With PBEsol on rescaled r2SCAN geometries, we obtain for an unsupported (110) film with a thickness of 1.82 nm, made of nickel monoaluminide (Pm3̄m) (9-atomic-layer slab, ordered O adsorption on the top side at a coverage of 8.6 × 10¹⁴ atoms/cm², conduction along [11̄0] at 300 K) (remark: not checked against measurements) a ballistic conductance normalised to width of 13.9 G₀/nm, a Sharvin conductance per unit cross section G_Sh/A of 0.593 ×10¹⁵ S/m², a per-area ballistic conductance ratio (G/A)/(G/A)_bulk of 0.575, a conductivity relative to bulk at the same constant relaxation time of 0.397 and a G_bal/G_bal,clean along the same crystal direction of 0.655. With HSE06-D3(BJ), we obtain for the band of the antisymmetric N-H stretch of weakly hydrogen-bonded NH2 bonded to Si (7 modes per cell) at the reacting site before the step N-H* + HfCl4 → N-HfCl3* + HCl on α-cristobalite SiO₂(101) surface with 4.9 NH₂/nm² (simulation cell of 1.6 nm²) (remark: not checked against measurements; one of several forms of this termination) an infrared intensity I_⊥ (per cell, field perpendicular to the surface plane) of 43 km/mol. Calculations on the band of the rock of NH2 bonded to Ga (mixed with the wag of NH2 bonded to Ga; the 3rd highest in wavenumber of 3 such; 2 modes per cell) on GaN(0001) covered by 3/4 ML NH₂ + 1/4 ML NH₃ at Ga atop sites (simulation cell of 1.0 nm²) with rev-vdW-DF2 (remark: not checked against measurements; the slab has an unscreened polarization field) yield an infrared intensity I_⊥ (per cell, field perpendicular to the surface plane) of 0.0 km/mol. Calculations on an O atom (bonded to S, and to Ru of the surface) of intact adsorbed SOCl2 on clean (110) surface of RuAl (areal coverage of 1.00 per square nanometer) with RPBE ΔSCF on r2SCAN+rVV10 geometries (remark: not checked against measurements; partly dissociated, with a bond stretched by over 18%; at best metastable, as a reacted form is lower) yield an O 1s BE shift (after adding the work function of the surface without adsorbates, reference: O attached to S in SOCl₂ vapor) of -3.57 eV. With DD-r2SCAN, we obtain for a ruthenium-for-hafnium substitution (Ru(Hf)) in monoclinic hafnium dioxide (lowest-energy configuration for each charge state) (remark: not checked against measurements) a (-/0) CTL above the VBM of 3.20 eV, a shift per unit pressure of the (0/-1) defect level measured from the valence band edge, E_T − E_V of 20 meV/GPa and a pressure coefficient of the depth of the (0/-1) charge transition level below the conduction band edge of -12 meV/GPa. Calculations on D019 MoIr₃ (r2SCAN-relaxed structure) with HSE06 + Boltzmann transport with a constant mean free path (remark: not checked against measurements) yield a three-axis average of the transverse orbital MR at a field-mean free path product of 100 T nm of 0.82 %, a three-axis average of the transverse orbital MR at a field-mean free path product of 1000 T nm of 28 %, an orbital contribution to the longitudinal magnetoresistance at Bλ = 100 T nm, averaged over x, y and z of 0.20 % and an orbital contribution to the longitudinal magnetoresistance at Bλ = 1000 T nm, averaged over x, y and z of 4.7 %. With PBEsol, we obtain for Ti3 cluster adsorbed on graphene (best structure from the search, no reaction with the substrate) (remark: the same calculation in r2SCAN+rVV10 missed its lab check) a cluster binding energy per atom vs. separated adatoms on the surface (positive = bound) of 1.50 eV, an energy cost of splitting off one atom as an isolated adatom of 2.43 eV, an energy per atom relative to the bulk metal of 2.22 eV and a cohesive energy per atom of the adsorbed cluster, including its bonding to the surface, vs. free atoms (positive = bound) of 3.60 eV. With RPBE, we obtain for Rh3 cluster on W(110) (unreacted on the surface) (remark: the same calculation in r2SCAN+rVV10 missed its lab check) an energy of the heaped or upright form less the flat-lying form of 3.42 eV.